Computed values

[DFT-LDA] Cu₄IrNb (F4̄3m): Poisson's ratio (Voigt–Reuss–Hill average) = 0.311, speed of sound (longitudinal, polycrystalline) = 5.758 km s⁻¹, speed of sound (shear waves, polycrystal) = 3.015 km s⁻¹, elastic Debye temperature θD = 436.7 K